First-principles data

Crystal; Space group; System; Functional; Remark; Result
indium zinc oxide (amorphous, 1 In per 3 Zn); -; O atom (bonded to 4 Zn at 1.96 to 2.05 Å), defect-free, quenched sample 5; r2SCAN with semicore states; "such values missed their lab check; a learned potential made the glass"; ¹⁷O quadrupolar coupling constant C_Q -1.51 MHz
otherwise clean Si0.5Ge0.5(001)-(2×1) coherently strained to Si (−2.0% strain); -; "reaction NH* → N* + H* (decomposition of an adsorbed fragment; the group's H moves to a surface Ge atom that is bonded to its site) bridging neighbouring atoms of two dimers in one row (Si and Si), 2.36 nm² cell"; transition-state theory on HSE06-D3(BJ)//r2SCAN+rVV10; "r2SCAN+rVV10 missed its lab check on barriers; one random arrangement of the alloy; the surface rearranged as it relaxed"; "log k (base 10, s⁻¹), 400 °C -2.7; log k (base 10, s⁻¹), 600 °C 0.9; log k (base 10, s⁻¹), 800 °C 3.2; log k (base 10, s⁻¹), 1000 °C 4.8"
cubic gallium(III) arsenide; F-43m, No. 216; Au_Ga at the As core of the vacancy-type Frank partial, Burgers vector 1/3⟨111⟩, line along ⟨110⟩, fault plane (111), lowest core structure found, one defect per 16.0 Å of line; r²SCAN; "this method missed its lab check in Si; the clean core has a lower form, which was corrected for; the core shifts or is rebuilt, so it depends on the defects' spacing"; "binding energy to the dislocation (positive = attractive) for a mid-gap Fermi level, charge state 0 at the core and -1 in the bulk 1.81 eV; binding energy to the dislocation in charge state +1 (positive = attractive) 2.15 eV; binding energy to the dislocation in charge state 0 (positive = attractive) 2.02 eV; binding energy to the dislocation in charge state -1 (positive = attractive) 1.29 eV; binding energy to the dislocation in charge state -2 (positive = attractive) 1.08 eV"
amorphous In-Ga-Zn oxide (In:Ga:Zn = 2:1:1); -; In atom (bonded to 6 O at 2.07 to 2.23 Å) (the higher in coupling of 2 such), defect-free, quenched sample 8; LAK on r2SCAN geometries; "such values missed their lab check, which had only other elements; a learned potential made the glass; the sign means little, as η is near 1"; nuclear quadrupole interaction constant C_Q(¹¹⁵In) 132 MHz
cubic zirconium monocarbide; Fm-3m, No. 225; diffusion of interstitial F, at rest F takes a site of C and pushes that atom out, at the highest saddle for diffusion in three dimensions, F next to 1 C; r²SCAN; -; "shortest F-C interatomic distance 1.52 Å; distance from F to the nearest ideal C lattice site 1.08 Å; F jump distance 1.44 Å"
protonolysis channel of the gas-phase HfI4 + CH3CH(CH3)OH reaction leading to Hf(CH3CH(CH3)O)I3 + HI; -; -; PBE0-D3(BJ)//ωB97X-D3(BJ); the same calculation in ωB97M-V missed its lab check on transition metals' reaction enthalpies; ΔH_rxn at 298 K -23.9 kJ mol⁻¹
hydroxylated monoclinic HfO2(-111), with 2.3 terminal OH, 2.3 bridging OH and 2.3 H2O per nm²; -; "surface O atom (bonded to H and Hf, and to In of the adsorbate; level with the adsorbate-free surface's top heavy atom) beside the adsorbed product of the step O-H* + InMe3 → O-InMe2* + CH4, coverage 0.76 per nm²"; r2SCAN ΔSCF on r2SCAN+rVV10 geometries; "its lab check passed, but had no case like this; the product may have lower forms"; "O 1s core ionization energy (relative to the vacuum level of the surface with no adsorbate, calibrated using one experimental peak) 536.15 eV; O 1s binding energy shift relative to the substrate peak 1.41 eV; O 1s core-level shift excluding final-state screening, relative to the same line of the substrate 0.41 eV; core-hole screening contribution to the O 1s BE shift relative to the substrate signal 1.00 eV"
otherwise clean InAs(001)-β2(2×4); -; "reaction AsH3(g) + Cl* → AsH2* + HCl(g) (exchange with a surface group; the molecule's H atom bonds to the surface group's Cl atom, and the rest of the molecule stays on the surface) at a surface In atom at the trench's edge, a neighbouring As bears H, 2.96 nm² cell"; RPBE//r2SCAN+rVV10; not checked against measurements; "adsorption energy before reaction, E(adsorbed) − E(separated) -0.05 eV; ΔE_rxn from the separated reactants to the separated products 0.51 eV; reaction energy from separated reactants to adsorbed products, before desorption 0.55 eV; desorption energy of the gaseous product -0.03 eV"
amorphous-phase Al3O3N; -; reaction Al-O + HBr → Al-Br + H-O of one molecule with one Al-O bond, at one 1.76 Å bond picked as typical, with the attacked Al bonded to 2 O and 2 N, and the leaving O to 3 Al at angles of 93° and 137° to the bond, at the transition state; r2SCAN+rVV10; "a learned potential made the glass; other bonds change too; the attacked bond doesn't fully break"; "imaginary frequency (rest of the glass fixed) 643 cm⁻¹; leaving-group distance d(Al–O_lg) at the attacked Al 1.82 Å; Al–Br_mol distance at the attacked Al 2.80 Å; distance of the transferred hydrogen atom from the molecule's bromine atom 1.50 Å; d(O_leaving–H_transferred) 1.54 Å"
*HCOO → *CO2 + *H over Ir(100); -; -; optB88-vdW//rev-vdW-DF2; not checked against measurements; ΔE_r (each adsorbed species calculated separately) 0.20 eV
beta-Si3N4; P63/m; B on Si's site next to Si on N's site, on the N site with 3 Si neighbours at a mean 1.73 Å, net spin 0 μB at charge 0 and 1 μB at charge -1; r²SCAN; "the same atoms are lower as another defect; one charge is never the lowest (negative U); other motions may carry the capture; such barriers missed their lab check, and real ones can be far lower"; E_b (Marcus), hole capture, q = -1 1.05 eV
CoSi2; Fm-3m; P trapped at a vacancy of Si, P next to 4 Co and 6 Si; r²SCAN; -; "shortest P-Co interatomic distance 2.24 Å; shortest P-Si interatomic distance 2.69 Å; distance from P to the nearest ideal Si lattice site (vacant) 0.00 Å"
reaction TiBr4(g) + 2 (CH3)3CNH2(g) → TiN(s) + CH3C(CH2)CH3(g) + CH3C(CH3)NH(g) + 4 HBr(g) + CH3(g); -; -; rev-vdW-DF2; this method missed its lab check, putting depositions too far uphill; "electronic energy change of the reaction, ΔE 5.59 eV; thermodynamic driving force as ΔG of reaction at 200 °C, each gas at 1 bar 2.06 eV; thermodynamic driving force as ΔG of reaction at 300 °C, each gas at 1 bar 1.48 eV; thermodynamic driving force as ΔG of reaction at 400 °C, each gas at 1 bar 0.90 eV"
alpha-aluminium oxide; R-3c, No. 167; F-Ge pair (F(O)–Ge(Al)), charge +1, spin 1/2, about C1 symmetry, nucleus: Al with 6 O at 1.86 to 1.97 Å, 3.55 Å from the atom with the most spin; HSE06; "this charge is never the stable one; the isotropic part lacks core polarization"; "aluminum-27 A-tensor principal value closest to zero 6.74 MHz; principal ²⁷Al hyperfine coupling of second-largest magnitude 7.05 MHz; ²⁷Al principal hyperfine constant A_ii (largest in magnitude) 9.59 MHz"
monoclinic HfO2(001) between Ti3AlC(001) electrodes; -; "Al on Ti's site (in the electrode's outer plane; nearest its centre are Al at 0.0 Å, O at 1.8 Å and C at 2.1 Å) in a stack"; PBEsol on r2SCAN geometries; "atoms' shifts narrowly missed their lab check; one small model of the interface; the stack's own moments are left out"; "initial-state contribution to the defect-induced Ti 2p binding-energy shift of an atom 3.9 Å from the defect's center -0.05 eV; initial-state contribution to the defect-induced O 1s binding-energy shift of an atom 4.1 Å from the defect's center -0.04 eV"
indium gallium oxide (amorphous, 1 In per 1 Ga); -; "O atom (bonded to 4 In; 2.86 Å from the defect) at an O vacancy (charge 0; the missing O was bonded to 3 In and 1 Ga; nearest metals In at 1.7 Å, Ga at 1.8 Å, In at 2.2 Å, In at 2.6 Å and Ga at 3.0 Å)"; r²SCAN; "such values missed their lab check; a learned potential made the glass"; "¹⁷O quadrupolar coupling constant C_Q -3.16 MHz; asymmetry η_Q of the quadrupole coupling tensor 0.21"
Ge(100)-(2×1), with one OH and one H on each dimer, and every OH on the same side of the row; -; etch step (*Ge)2(*GeH)Ge(OH) + HF(g) + H2O(g) → (*Ge)2GeF(OH) + *GeH2 + H2O(g) (HF breaking the Ge-Ge dimer bond, with H2O as the proton's relay), at the Ge that starts bonded to O at 1.80, Ge at 2.44, Ge at 2.45 and Ge at 2.51 Å, whose 2.51 Å bond breaks, 1.28 nm² cell; transition-state theory on rev-vdW-DF2//r2SCAN+rVV10; "r2SCAN+rVV10 missed its lab check on barriers; a higher saddle may lie on the way"; "base-10 logarithm of the first-order rate constant in s⁻¹ for reaction of the adsorbed reactant at 25 °C -18.5; base-10 logarithm of the first-order rate constant in s⁻¹ for reaction of the adsorbed reactant at 250 °C -4.6; base-10 logarithm of the first-order rate constant in s⁻¹ for reaction of the adsorbed reactant at 600 °C 2.8"
O_i defect in amorphous In-Ga-Zn oxide, cation ratio In:Ga:Zn = 10:1:1; -; at a site where it rests at charge 0 as a peroxide ion, with O bonded to Ga at 1.86 Å, In at 2.40 Å, and O bonded to Zn at 2.19 Å, In at 2.20 Å, In at 2.22 Å, Fermi level at the conduction band minimum, against ½O2; DD-PBE0; "a learned potential made the glass; not checked against measurements, and a related check on crystals missed; one site in one model; a lower form exists"; charged-state formation energy (q = -2) -1.44 eV
cubic carbon; Fd-3m, No. 227; Mg-H pair (Mg(C)–H(i)), charge 0, spin 1/2, about Cs symmetry, nucleus: Mg with 1 H at 1.56 Å and 10 C at 1.80 to 2.49 Å, part of the defect, 1.8 Å from the atom with the most spin; r2SCAN on HSE06 geometries; -; integrated spin magnetization in the atom's Voronoi volume 0.052 electrons
solid FeMn(acac)3(hfac)2; -; molecular crystal, space group P-1, 2 formula units per primitive cell, an ordered model of a disordered crystal; PBE0-D4//rev-vdW-DF2; the same calculation in rev-vdW-DF2 missed its lab check on differences between like compounds; "electronic sublimation energy (no vibrational corrections) 151.2 kJ mol⁻¹; latent heat of sublimation at 298 K, estimated by subtracting 2RT from the static energy 146.3 kJ mol⁻¹; change in D4 dispersion energy on sublimation (static, gas minus crystal) 163.0 kJ mol⁻¹"
Al3Hf; I4/mmm; 0.2 at.% excess Al, D022 structure; PBEsol + dilute-defect thermodynamics; "the same calculation in r2SCAN missed its lab check on diffusion in compounds; a lower path may exist"; "Q_eff for c-axis diffusion via divacancies at 300 °C, E_f + E_m 5.07 eV; apparent activation energy for diffusion parallel to c by the Hf interstitial mechanism at 300 °C, formation and migration energies combined 6.15 eV"
hexagonal lanthanum(III) oxide; -; Al-O pair (Al(La)–O(i)), charge +1, spin 1/2, about C1 symmetry, nucleus: O with 1 Al at 1.83 Å and 3 La at 2.49 to 2.58 Å, 2.4 Å from the atom with the most spin; HSE06; -; "¹⁷O A-tensor eigenvalue of smallest magnitude -4.87 MHz; ¹⁷O HFC principal value A_ii (second largest in magnitude) -5.25 MHz; oxygen-17 hyperfine interaction tensor eigenvalue farthest from zero -60.1 MHz; core-polarization contribution to the ¹⁷O isotropic hyperfine coupling constant 15.6 MHz"
one adsorbed Ga atom on an Ni(100) substrate; -; -; RPBE; -; "shortest distance to an Ni atom at the most stable adsorption site 2.44 Å; Δz from the clean surface's topmost atom, at the most stable binding site 1.66 Å; net atomic charge from Bader analysis at the most stable site 0.26 e; abs(m_s) of the adatom from Hirshfeld partitioning, lowest-energy adsorption site 0.06 μB"
cubic nickel disilicide; Fm-3m, No. 225; Sn diffusion by exchange with a vacancy, on Si's site, paired with a vacancy of Si, rich limits set by the pure elements or spontaneous vacancies, ignoring other compounds; optB86b-vdW on r2SCAN geometries; "the same calculation in r2SCAN missed its lab check; an upper bound; diffusion in real samples may be far faster"; "Q with thermal equilibrium vacancies (Ni-rich limit) 0.90 eV; Q with thermal equilibrium vacancies (Si-rich limit) 1.39 eV"
Zr substituting for Al at the Σ5 (310)[001] symmetric tilt grain boundary in RhAl with the CsCl structure; -; substituting for Al 1.9 Å from the boundary plane, one solute atom per 0.84 nm²; r²SCAN; not checked against measurements; segregation energy from substitutional solution in the RhAl bulk (negative when the solute is bound) -0.92 eV
Si-N bond-breaking reaction in wet etching of silicon nitride by aqueous F⁻ (cluster model Si(NH2)3-NH2); -; 2 further explicit waters, etchant at 1 mol/L, associative path; ωB97M-V/SMD//B3LYP-D4; "this method missed its lab check; ωB97M-V's Si-N barriers are far below those from measured etch rates"; "Gibbs free energy barrier at 25 °C (largest rise from the reactants or any preceding minimum) 65.4 kJ mol⁻¹; log10 of the pseudo-first-order Eyring rate constant per bond in s⁻¹ at 25 °C and 1 mol/L etchant 1.3; log10 of the dilute-limit bimolecular TST rate constant per bond in M⁻¹ s⁻¹ at 25 °C 1.3"
reaction Sc(Me-amd)3* → Sc(Me-amd)2* + Me-amd* on Al/Sc-terminated Al3Sc(111) precovered with 10.3 Sc per nm²; -; 2.03 nm² cell, Me-amd: N,N'-dimethylacetamidinate; rev-vdW-DF2; "this method missed its lab check on clean surfaces' barriers; the surface itself rearranges; the program warned about an electronic state"; "forward activation barrier from the adsorbed reactant 0.24 eV; apparent activation barrier, referenced to the gas-phase reactant -6.82 eV; change in apparent activation energy relative to the clean surface, both measured from the gas phase -4.38 eV"
wurtzite gallium(III) nitride; P6_3mc, No. 186; B-O pair (B(Ga)–O(N)), charge +1, Cs symmetry, local vibrational mode: the 2nd highest of 10; r²SCAN; -; ¹¹B→¹⁰B isotope shift of the harmonic frequency for the defect's B atom 30.2 cm⁻¹
hydroxylated w-ZnO(10-10), 3.0 OH_t + 3.0 OH_b + 3.0 H2O per nm²; -; "N atom (in C4H13N2Si; bonded to 2 C and Si; accepting an H bond from O) of the adsorbed product of the step O-H* + SiH(NMe2)3 → O-SiH(NMe2)2* + HNMe2, coverage 0.75 per nm²"; PBEsol ΔSCF on r2SCAN+rVV10 geometries; "its lab check passed, but had no case like this; the product may have lower forms"; N 1s core ionization energy (relative to the vacuum level of the surface with no adsorbate, calibrated using one experimental peak) 403.68 eV
gaseous Zr(OMe)3(OSiMe3); -; name: trimethoxo(trimethylsiloxo)zirconium; B2GP-PLYP-D3(BJ)//ωB97X-D3(BJ); "not checked against measurements; the ion is at best metastable"; "adiabatic electron affinity -0.44 eV; E(neutral) − E(anion) at the anion's equilibrium geometry 0.91 eV"
F-43m AlP containing 7.6×10²⁰ cm⁻³ of Cd_Al defects (3.12% of Al sites); -; periodic array of neutral dopants, at the undoped r2SCAN lattice, no spin-orbit coupling; TASK on r2SCAN geometries; not checked against measurements; "energy of the VBM above the Fermi level for the undoped host at the same hole concentration, assuming rigid bands 0.132 eV; DOS(E_F) of the pristine host under equivalent rigid-band hole doping 8.3e+21 per eV per cm³"
w-aluminum nitride; -; Ge-Zr pair (Ge(Al)–Zr(Al)), charge -1, spin 1/2, about Cs symmetry, nucleus: Zr with 4 N at 2.01 to 2.28 Å and 1 Ge at 2.60 Å, part of the defect and with the most spin; HSE06; "hardly checked against measurements for such a metal; much of the isotropic part may be the PAW potential's error; the isotropic part is numerically unsure by about 3 MHz; the orbital term is left out, and may be large; the isotropic part lacks core polarization"; "A(⁹¹Zr) principal value (smallest in magnitude) 41.4 MHz; intermediate-magnitude principal value of the ⁹¹Zr hyperfine tensor 43.5 MHz; A(⁹¹Zr) principal value (largest in magnitude) 83.5 MHz"